Relaxed structures from a DFT study of the etch step (*Ge)2(*GeH)Ge(SH) + HCl(g) → (*Ge)(*GeH)GeCl(SH) + *GeH (HCl breaking the Ge-Ge back bond) on Ge(100)-(2×1), with one SH and one H on each dimer, and every SH on the same side of the row

They can include metastable forms and reference structures, such as a clean host or a free molecule. Learned potentials proposed many of the starting structures, and made any amorphous part.

A slab (ClGe56H25S4), relaxed in r2SCAN+rVV10 with the first 32 atoms held:
86
Lattice="11.3135 0 0 0 11.3135 0 0 0 27.5" pbc="T T F"
H 3.677 0.849 6.008
H 9.332 0.846 6.002
H 4.809 1.98 6.006
H 10.468 1.982 6.001
H 0.847 3.673 6.001
H 6.505 3.678 6.008
H 1.982 4.81 6.002
H 7.637 4.81 6.006
H 3.674 6.501 6
H 9.333 6.506 6.008
H 4.812 7.637 6.001
H 10.465 7.64 6.005
H 0.85 9.334 6.009
H 6.503 9.33 6.001
H 1.98 10.467 6.006
H 7.641 10.466 6
Ge 2.828 0 6.938
Ge 8.485 0 6.938
Ge 0 2.828 6.938
Ge 5.657 2.828 6.938
Ge 2.828 5.657 6.938
Ge 8.485 5.657 6.938
Ge 0 8.485 6.938
Ge 5.657 8.485 6.938
Ge 1.414 1.414 8.353
Ge 7.071 1.414 8.353
Ge 4.243 4.243 8.353
Ge 9.899 4.243 8.353
Ge 1.414 7.071 8.353
Ge 7.071 7.071 8.353
Ge 4.243 9.899 8.353
Ge 9.899 9.899 8.353
Ge 11.294 0.021 9.758
Ge 8.505 2.808 9.758
Ge 2.81 2.852 9.76
Ge 0.026 5.634 9.76
Ge 5.63 5.678 9.76
Ge 2.848 8.464 9.759
Ge 8.464 8.505 9.755
Ge 5.674 11.296 9.76
Ge 4.244 1.422 11.095
Ge 7.064 4.24 11.087
Ge 9.902 7.071 11.082
Ge 1.414 9.899 11.089
Ge 9.907 1.42 11.245
Ge 7.063 9.891 11.242
Ge 1.431 4.251 11.257
Ge 4.229 7.062 11.255
Ge 8.487 5.651 12.438
Ge 5.653 2.837 12.474
Ge 0.013 8.47 12.452
Ge 2.835 11.31 12.454
Ge 0.013 2.842 12.701
Ge 2.823 5.667 12.75
Ge 5.642 8.474 12.7
Ge 8.484 11.312 12.677
Ge 1.486 1.337 14.002
Ge 7.011 1.473 13.985
Ge 9.841 4.333 13.988
Ge 7.134 6.982 13.983
Ge 9.969 9.827 13.96
Ge 4.156 9.957 14.006
Ge 4.327 4.179 14.061
Ge 1.32 7.156 14.055
Ge 3.409 2.232 15.241
Ge 8.026 3.301 15.232
Ge 8.982 7.98 15.22
Ge 0.499 10.795 15.248
Ge 5.18 0.473 15.252
Ge 6.276 5.071 15.279
Ge 10.743 6.201 15.287
Ge 2.284 9.037 15.287
H 5.517 0.147 16.713
H 8.378 2.955 16.686
H 11.014 5.827 16.746
H 2.658 8.736 16.744
Cl 2.62 5.918 17.112
S 8.361 8.753 17.232
S 11.219 0.216 17.277
H 2.653 4.568 17.25
S 2.88 2.602 17.43
S 6.164 5.36 17.506
H 5.051 6.121 17.507
H 7.785 7.592 17.613
H 10.534 10.415 17.605
H 4.15 2.9 17.776

A slab (ClGe56H25S4), relaxed in r2SCAN+rVV10 with the first 32 atoms held:
86
Lattice="11.3135 0 0 0 11.3135 0 0 0 27.5" pbc="T T F"
H 3.677 0.849 6.008
H 9.332 0.846 6.002
H 4.809 1.98 6.006
H 10.468 1.982 6.001
H 0.847 3.673 6.001
H 6.505 3.678 6.008
H 1.982 4.81 6.002
H 7.637 4.81 6.006
H 3.674 6.501 6
H 9.333 6.506 6.008
H 4.812 7.637 6.001
H 10.465 7.64 6.005
H 0.85 9.334 6.009
H 6.503 9.33 6.001
H 1.98 10.467 6.006
H 7.641 10.466 6
Ge 2.828 0 6.938
Ge 8.485 0 6.938
Ge 0 2.828 6.938
Ge 5.657 2.828 6.938
Ge 2.828 5.657 6.938
Ge 8.485 5.657 6.938
Ge 0 8.485 6.938
Ge 5.657 8.485 6.938
Ge 1.414 1.414 8.353
Ge 7.071 1.414 8.353
Ge 4.243 4.243 8.353
Ge 9.899 4.243 8.353
Ge 1.414 7.071 8.353
Ge 7.071 7.071 8.353
Ge 4.243 9.899 8.353
Ge 9.899 9.899 8.353
Ge 11.293 0.021 9.758
Ge 8.502 2.809 9.758
Ge 2.81 2.852 9.76
Ge 0.027 5.633 9.759
Ge 5.631 5.678 9.762
Ge 2.849 8.461 9.758
Ge 8.464 8.505 9.755
Ge 5.674 11.297 9.76
Ge 4.245 1.425 11.096
Ge 7.061 4.238 11.091
Ge 9.903 7.07 11.079
Ge 1.414 9.895 11.085
Ge 9.904 1.421 11.245
Ge 7.063 9.891 11.242
Ge 1.434 4.253 11.258
Ge 4.229 7.061 11.258
Ge 8.489 5.651 12.436
Ge 0.014 8.467 12.449
Ge 2.838 11.305 12.447
Ge 5.648 2.84 12.483
Ge 8.479 0 12.679
Ge 0.01 2.845 12.698
Ge 5.643 8.476 12.7
Ge 2.826 5.663 12.756
Ge 1.482 1.329 13.986
Ge 7.007 1.475 13.991
Ge 9.841 4.334 13.991
Ge 7.135 6.981 13.979
Ge 9.966 9.823 13.954
Ge 4.16 9.964 14.007
Ge 4.325 4.179 14.081
Ge 1.322 7.155 14.052
Ge 3.388 2.227 15.246
Ge 8.024 3.304 15.235
Ge 8.983 7.978 15.219
Ge 0.5 10.787 15.238
Ge 5.174 0.482 15.262
Ge 6.281 5.08 15.288
Ge 10.749 6.201 15.288
Ge 2.288 9.035 15.282
H 5.512 0.14 16.719
H 8.383 2.956 16.687
H 11.039 5.824 16.743
H 2.653 8.734 16.741
Cl 2.697 5.893 17.042
S 8.358 8.768 17.223
S 11.206 0.188 17.274
H 1.562 2.523 17.301
H 2.831 4.561 17.266
S 2.897 2.585 17.452
S 6.222 5.406 17.508
H 5.155 6.227 17.515
H 7.808 7.599 17.624
H 10.463 10.415 17.568

A slab (ClGe56H25S4), relaxed in r2SCAN+rVV10 with the first 32 atoms held:
86
Lattice="11.3135 0 0 0 11.3135 0 0 0 27.5" pbc="T T F"
H 3.677 0.849 6.008
H 9.332 0.846 6.002
H 4.809 1.98 6.006
H 10.468 1.982 6.001
H 0.847 3.673 6.001
H 6.505 3.678 6.008
H 1.982 4.81 6.002
H 7.637 4.81 6.006
H 3.674 6.501 6
H 9.333 6.506 6.008
H 4.812 7.637 6.001
H 10.465 7.64 6.005
H 0.85 9.334 6.009
H 6.503 9.33 6.001
H 1.98 10.467 6.006
H 7.641 10.466 6
Ge 2.828 0 6.938
Ge 8.485 0 6.938
Ge 0 2.828 6.938
Ge 5.657 2.828 6.938
Ge 2.828 5.657 6.938
Ge 8.485 5.657 6.938
Ge 0 8.485 6.938
Ge 5.657 8.485 6.938
Ge 1.414 1.414 8.353
Ge 7.071 1.414 8.353
Ge 4.243 4.243 8.353
Ge 9.899 4.243 8.353
Ge 1.414 7.071 8.353
Ge 7.071 7.071 8.353
Ge 4.243 9.899 8.353
Ge 9.899 9.899 8.353
Ge 11.292 0.02 9.758
Ge 2.809 2.849 9.756
Ge 8.505 2.81 9.759
Ge 0.018 5.637 9.76
Ge 5.636 5.682 9.761
Ge 2.852 8.466 9.758
Ge 8.461 8.505 9.759
Ge 5.678 11.288 9.759
Ge 4.243 1.413 11.083
Ge 7.074 4.25 11.09
Ge 9.891 7.07 11.093
Ge 1.419 9.903 11.087
Ge 9.893 1.407 11.246
Ge 1.422 4.248 11.244
Ge 4.251 7.083 11.256
Ge 7.058 9.881 11.256
Ge 5.664 2.825 12.443
Ge 0.007 8.48 12.445
Ge 8.476 5.664 12.475
Ge 2.845 11.304 12.453
Ge 0.006 2.825 12.683
Ge 2.838 5.669 12.702
Ge 8.466 11.303 12.696
Ge 5.644 8.491 12.753
Ge 1.495 1.344 13.97
Ge 6.977 1.47 13.996
Ge 4.331 4.176 13.986
Ge 9.842 4.304 13.984
Ge 1.356 7.16 14.002
Ge 9.975 9.83 13.984
Ge 7.129 6.987 14.066
Ge 4.158 9.996 14.055
Ge 3.332 2.34 15.244
Ge 8.009 3.295 15.231
Ge 9.087 7.912 15.228
Ge 0.52 10.809 15.239
Ge 5.109 0.567 15.296
Ge 6.236 5.047 15.284
Ge 10.842 6.135 15.25
Ge 2.277 9.027 15.285
H 5.493 0.266 16.748
H 8.357 2.945 16.687
H 11.168 5.803 16.713
H 2.568 8.66 16.745
Cl 5.416 8.565 16.984
H 6.739 8.624 17.195
S 11.297 0.276 17.268
S 2.611 3.007 17.258
H 3.545 3.978 17.367
S 8.763 8.53 17.406
S 5.852 5.35 17.495
H 10.834 10.41 17.723
H 6.202 4.079 17.773
H 8.592 7.271 17.856

A slab (ClGe56H25S4), relaxed in r2SCAN+rVV10 with the first 32 atoms held:
86
Lattice="11.3135 0 0 0 11.3135 0 0 0 27.5" pbc="T T F"
H 3.677 0.849 6.008
H 9.332 0.846 6.002
H 4.809 1.98 6.006
H 10.468 1.982 6.001
H 0.847 3.673 6.001
H 6.505 3.678 6.008
H 1.982 4.81 6.002
H 7.637 4.81 6.006
H 3.674 6.501 6
H 9.333 6.506 6.008
H 4.812 7.637 6.001
H 10.465 7.64 6.005
H 0.85 9.334 6.009
H 6.503 9.33 6.001
H 1.98 10.467 6.006
H 7.641 10.466 6
Ge 2.828 0 6.938
Ge 8.485 0 6.938
Ge 0 2.828 6.938
Ge 5.657 2.828 6.938
Ge 2.828 5.657 6.938
Ge 8.485 5.657 6.938
Ge 0 8.485 6.938
Ge 5.657 8.485 6.938
Ge 1.414 1.414 8.353
Ge 7.071 1.414 8.353
Ge 4.243 4.243 8.353
Ge 9.899 4.243 8.353
Ge 1.414 7.071 8.353
Ge 7.071 7.071 8.353
Ge 4.243 9.899 8.353
Ge 9.899 9.899 8.353
Ge 11.294 0.02 9.759
Ge 8.505 2.808 9.758
Ge 2.809 2.853 9.759
Ge 0.026 5.634 9.759
Ge 5.63 5.679 9.76
Ge 2.848 8.465 9.759
Ge 8.465 8.505 9.756
Ge 5.675 11.295 9.759
Ge 4.243 1.422 11.093
Ge 7.064 4.24 11.085
Ge 9.904 7.071 11.082
Ge 1.414 9.898 11.091
Ge 9.906 1.419 11.246
Ge 7.064 9.892 11.243
Ge 1.429 4.252 11.256
Ge 4.23 7.065 11.255
Ge 8.487 5.651 12.436
Ge 5.654 2.834 12.469
Ge 0.015 8.467 12.455
Ge 2.835 11.312 12.454
Ge 0.011 2.842 12.7
Ge 2.821 5.669 12.746
Ge 5.643 8.478 12.701
Ge 8.483 11.311 12.681
Ge 1.486 1.34 14.001
Ge 7.007 1.473 13.989
Ge 4.324 4.178 14.049
Ge 9.839 4.333 13.986
Ge 7.135 6.983 13.981
Ge 9.969 9.825 13.962
Ge 4.157 9.963 14.007
Ge 1.323 7.154 14.06
Ge 3.4 2.245 15.245
Ge 8.021 3.304 15.232
Ge 8.984 7.977 15.222
Ge 0.502 10.796 15.246
Ge 5.173 0.483 15.257
Ge 6.268 5.072 15.269
Ge 10.745 6.194 15.288
Ge 2.288 9.038 15.286
H 5.514 0.152 16.717
H 8.37 2.963 16.688
H 11.017 5.81 16.744
H 2.661 8.748 16.744
S 8.356 8.746 17.234
S 11.221 0.215 17.276
S 2.874 2.633 17.427
H 2.582 4.649 17.374
Cl 2.541 5.995 17.364
S 6.118 5.362 17.493
H 5 6.115 17.48
H 7.758 7.59 17.603
H 10.557 10.405 17.613
H 4.138 2.975 17.755

A slab (ClGe56H25S4), relaxed in r2SCAN+rVV10 with the first 32 atoms held:
86
Lattice="11.3135 0 0 0 11.3135 0 0 0 27.5" pbc="T T F"
H 3.677 0.849 6.008
H 9.332 0.846 6.002
H 4.809 1.98 6.006
H 10.468 1.982 6.001
H 0.847 3.673 6.001
H 6.505 3.678 6.008
H 1.982 4.81 6.002
H 7.637 4.81 6.006
H 3.674 6.501 6
H 9.333 6.506 6.008
H 4.812 7.637 6.001
H 10.465 7.64 6.005
H 0.85 9.334 6.009
H 6.503 9.33 6.001
H 1.98 10.467 6.006
H 7.641 10.466 6
Ge 2.828 0 6.938
Ge 8.485 0 6.938
Ge 0 2.828 6.938
Ge 5.657 2.828 6.938
Ge 2.828 5.657 6.938
Ge 8.485 5.657 6.938
Ge 0 8.485 6.938
Ge 5.657 8.485 6.938
Ge 1.414 1.414 8.353
Ge 7.071 1.414 8.353
Ge 4.243 4.243 8.353
Ge 9.899 4.243 8.353
Ge 1.414 7.071 8.353
Ge 7.071 7.071 8.353
Ge 4.243 9.899 8.353
Ge 9.899 9.899 8.353
Ge 11.29 0.03 9.76
Ge 2.808 2.846 9.753
Ge 8.504 2.822 9.759
Ge 11.302 5.649 9.751
Ge 5.639 5.684 9.766
Ge 2.866 8.462 9.751
Ge 8.463 8.497 9.771
Ge 5.688 11.269 9.762
Ge 4.256 1.402 11.068
Ge 7.083 4.261 11.104
Ge 9.873 7.06 11.13
Ge 1.434 9.904 11.058
Ge 9.89 1.433 11.25
Ge 1.374 4.243 11.2
Ge 4.246 7.071 11.267
Ge 7.065 9.86 11.286
Ge 5.661 2.827 12.423
Ge 0.026 8.498 12.417
Ge 2.861 11.293 12.434
Ge 8.478 5.632 12.55
Ge 2.75 5.666 12.631
Ge 8.468 0.022 12.692
Ge 0.013 2.839 12.706
Ge 5.653 8.445 12.806
Ge 4.214 4.151 13.847
Ge 1.537 1.351 13.949
Ge 10.047 9.907 13.918
Ge 6.965 1.501 13.999
Ge 1.349 7.183 13.989
Ge 4.171 9.994 14.045
Ge 9.882 4.324 14.077
Ge 7.23 7.006 14.166
H 5.198 5.108 14.536
Ge 3.347 2.343 15.247
Ge 9.126 8.106 15.238
Ge 0.563 10.843 15.242
Ge 5.12 0.561 15.298
Ge 10.847 6.246 15.314
Ge 2.3 9.032 15.279
Ge 8.128 3.162 15.351
Ge 7.011 5.289 16.044
H 5.499 0.218 16.744
H 8.645 2.564 16.665
H 11.286 5.898 16.74
H 2.641 8.643 16.724
S 8.467 9.149 17.112
S 2.456 2.851 17.227
Cl 5.112 5.405 17.173
S 11.307 0.27 17.266
H 10.429 10.576 17.482
H 3.52 3.563 17.642
S 8.395 5.626 17.84
H 8.316 7.993 17.803
H 7.357 5.85 18.663

A slab (ClGe56H25S4), relaxed in r2SCAN+rVV10 with the first 32 atoms held:
86
Lattice="11.3135 0 0 0 11.3135 0 0 0 27.5" pbc="T T F"
H 3.677 0.849 6.008
H 9.332 0.846 6.002
H 4.809 1.98 6.006
H 10.468 1.982 6.001
H 0.847 3.673 6.001
H 6.505 3.678 6.008
H 1.982 4.81 6.002
H 7.637 4.81 6.006
H 3.674 6.501 6
H 9.333 6.506 6.008
H 4.812 7.637 6.001
H 10.465 7.64 6.005
H 0.85 9.334 6.009
H 6.503 9.33 6.001
H 1.98 10.467 6.006
H 7.641 10.466 6
Ge 2.828 0 6.938
Ge 8.485 0 6.938
Ge 0 2.828 6.938
Ge 5.657 2.828 6.938
Ge 2.828 5.657 6.938
Ge 8.485 5.657 6.938
Ge 0 8.485 6.938
Ge 5.657 8.485 6.938
Ge 1.414 1.414 8.353
Ge 7.071 1.414 8.353
Ge 4.243 4.243 8.353
Ge 9.899 4.243 8.353
Ge 1.414 7.071 8.353
Ge 7.071 7.071 8.353
Ge 4.243 9.899 8.353
Ge 9.899 9.899 8.353
Ge 11.302 5.649 9.749
Ge 11.291 0.031 9.759
Ge 2.808 2.847 9.754
Ge 8.504 2.822 9.76
Ge 5.64 5.683 9.766
Ge 2.867 8.462 9.753
Ge 8.462 8.496 9.77
Ge 5.688 11.269 9.76
Ge 4.259 1.403 11.065
Ge 7.086 4.264 11.107
Ge 9.873 7.058 11.127
Ge 1.436 9.908 11.059
Ge 9.892 1.432 11.249
Ge 1.371 4.243 11.2
Ge 4.246 7.067 11.268
Ge 7.062 9.858 11.284
Ge 5.665 2.825 12.421
Ge 0.028 8.496 12.41
Ge 2.863 11.301 12.436
Ge 8.482 5.635 12.555
Ge 2.749 5.662 12.634
Ge 8.466 0.02 12.686
Ge 0.009 2.844 12.707
Ge 5.651 8.443 12.804
Ge 4.219 4.146 13.848
Ge 10.042 9.899 13.906
Ge 1.545 1.37 13.953
Ge 6.973 1.5 13.995
Ge 1.346 7.184 13.987
Ge 4.174 9.998 14.043
Ge 9.881 4.324 14.084
Ge 7.23 7.01 14.17
H 5.201 5.116 14.519
Ge 9.122 8.112 15.248
Ge 0.563 10.845 15.21
Ge 5.132 0.558 15.294
Ge 3.368 2.346 15.263
Ge 10.848 6.246 15.317
Ge 2.302 9.035 15.276
Ge 8.121 3.168 15.353
Ge 6.995 5.288 16.032
H 5.509 0.212 16.74
H 8.629 2.568 16.669
H 11.303 5.91 16.741
H 2.63 8.659 16.728
S 8.498 9.187 17.115
S 11.267 0.34 17.207
Cl 5.121 5.306 17.177
S 2.697 3.011 17.286
H 1.922 1.923 17.482
H 10.619 10.535 17.603
S 8.412 5.682 17.791
H 8.154 8.055 17.777
H 7.456 5.325 18.668

A slab (ClGe56H25S4), relaxed in r2SCAN+rVV10 with the first 32 atoms held:
86
Lattice="11.3135 0 0 0 11.3135 0 0 0 27.5" pbc="T T F"
H 3.677 0.849 6.008
H 9.332 0.846 6.002
H 4.809 1.98 6.006
H 10.468 1.982 6.001
H 0.847 3.673 6.001
H 6.505 3.678 6.008
H 1.982 4.81 6.002
H 7.637 4.81 6.006
H 3.674 6.501 6
H 9.333 6.506 6.008
H 4.812 7.637 6.001
H 10.465 7.64 6.005
H 0.85 9.334 6.009
H 6.503 9.33 6.001
H 1.98 10.467 6.006
H 7.641 10.466 6
Ge 2.828 0 6.938
Ge 8.485 0 6.938
Ge 0 2.828 6.938
Ge 5.657 2.828 6.938
Ge 2.828 5.657 6.938
Ge 8.485 5.657 6.938
Ge 0 8.485 6.938
Ge 5.657 8.485 6.938
Ge 1.414 1.414 8.353
Ge 7.071 1.414 8.353
Ge 4.243 4.243 8.353
Ge 9.899 4.243 8.353
Ge 1.414 7.071 8.353
Ge 7.071 7.071 8.353
Ge 4.243 9.899 8.353
Ge 9.899 9.899 8.353
Ge 5.663 0.013 9.752
Ge 11.283 0.024 9.76
Ge 8.492 2.808 9.759
Ge 2.816 2.85 9.772
Ge 0.048 5.624 9.761
Ge 5.63 5.674 9.765
Ge 2.849 8.448 9.752
Ge 8.468 8.505 9.753
Ge 4.253 1.442 11.133
Ge 7.051 4.23 11.103
Ge 9.919 7.061 11.062
Ge 1.41 9.882 11.06
Ge 7.07 9.941 11.2
Ge 9.883 1.424 11.251
Ge 1.45 4.245 11.29
Ge 4.238 7.064 11.264
Ge 8.5 5.649 12.409
Ge 0.017 8.459 12.438
Ge 2.816 11.287 12.42
Ge 5.675 2.843 12.554
Ge 5.645 8.559 12.625
Ge 11.294 2.839 12.702
Ge 8.471 11.308 12.706
Ge 2.865 5.657 12.805
Ge 7.163 7.086 13.824
Ge 1.416 1.263 13.932
Ge 9.808 4.346 14.003
Ge 1.318 7.144 14.042
Ge 9.958 9.786 13.956
Ge 4.132 9.956 13.986
Ge 6.988 1.441 14.074
Ge 4.3 4.09 14.175
H 6.213 6.071 14.475
Ge 8.964 7.955 15.232
Ge 5.064 0.472 15.294
Ge 3.205 2.198 15.259
Ge 10.754 6.19 15.299
Ge 2.285 9.006 15.28
Ge 0.48 10.749 15.254
Ge 8.127 3.204 15.356
Ge 6.011 4.356 16.047
H 5.423 0.028 16.722
H 8.716 2.688 16.677
H 11.09 5.821 16.749
H 2.675 8.66 16.723
S 2.161 2.769 17.142
Cl 5.873 6.299 17.086
S 8.41 8.865 17.202
S 11.215 0.109 17.304
H 5.934 2.013 17.519
H 10.43 10.344 17.515
H 7.931 7.732 17.747
H 3.294 3.151 17.781
S 5.662 3.244 17.992

A slab (ClGe56H25S4), relaxed in r2SCAN+rVV10 with the first 32 atoms held:
86
Lattice="11.3135 0 0 0 11.3135 0 0 0 27.5" pbc="T T F"
H 3.677 0.849 6.008
H 9.332 0.846 6.002
H 4.809 1.98 6.006
H 10.468 1.982 6.001
H 0.847 3.673 6.001
H 6.505 3.678 6.008
H 1.982 4.81 6.002
H 7.637 4.81 6.006
H 3.674 6.502 6
H 9.333 6.506 6.008
H 4.812 7.638 6.001
H 10.465 7.64 6.005
H 0.85 9.334 6.009
H 6.503 9.33 6.001
H 1.98 10.467 6.006
H 7.641 10.466 6
Ge 2.828 0 6.938
Ge 8.485 0 6.938
Ge 0 2.828 6.938
Ge 5.657 2.828 6.938
Ge 2.828 5.657 6.938
Ge 8.485 5.657 6.938
Ge 0 8.485 6.938
Ge 5.657 8.485 6.938
Ge 1.414 1.414 8.353
Ge 7.071 1.414 8.353
Ge 4.243 4.243 8.353
Ge 9.899 4.243 8.353
Ge 1.414 7.071 8.353
Ge 7.071 7.071 8.353
Ge 4.243 9.899 8.353
Ge 9.899 9.899 8.353
Ge 5.664 0.013 9.749
Ge 11.282 0.024 9.76
Ge 8.491 2.81 9.76
Ge 2.817 2.852 9.771
Ge 0.047 5.624 9.762
Ge 5.631 5.672 9.768
Ge 2.852 8.446 9.752
Ge 8.467 8.506 9.753
Ge 4.254 1.441 11.127
Ge 7.051 4.228 11.11
Ge 9.913 7.057 11.063
Ge 1.411 9.881 11.056
Ge 7.068 9.942 11.197
Ge 9.879 1.424 11.25
Ge 1.454 4.247 11.288
Ge 4.243 7.065 11.267
Ge 8.491 5.655 12.42
Ge 0.02 8.454 12.43
Ge 2.819 11.287 12.413
Ge 5.683 2.824 12.556
Ge 5.643 8.57 12.627
Ge 11.29 2.846 12.694
Ge 8.464 11.308 12.704
Ge 2.874 5.655 12.808
Ge 7.157 7.101 13.835
Ge 1.411 1.267 13.913
Ge 9.95 9.777 13.941
Ge 9.815 4.352 14
Ge 1.323 7.144 14.041
Ge 4.146 9.985 13.988
Ge 6.991 1.434 14.095
Ge 4.315 4.078 14.172
H 6.197 6.115 14.507
Ge 3.203 2.191 15.241
Ge 8.97 7.957 15.237
Ge 0.483 10.74 15.21
Ge 5.073 0.478 15.346
Ge 8.142 3.209 15.347
Ge 10.758 6.195 15.294
Ge 2.298 9.01 15.267
Ge 6.021 4.323 16.05
H 8.737 2.694 16.666
H 11.093 5.826 16.745
H 2.664 8.681 16.721
H 5.392 11.28 16.751
S 2.27 3.093 17.09
Cl 5.843 6.25 17.125
S 11.201 0.208 17.23
S 8.475 8.85 17.228
H 1.763 1.936 17.565
H 7.876 7.743 17.708
H 10.768 10.331 17.691
S 5.816 2.88 17.754
H 4.5 3.102 17.988
